Q: What does HSE give for GaMg₃Ba₂ (R3̄m)?
A: The average DOS within approximately ±0.2 eV of the Fermi level is 0.662 states/eV per atom.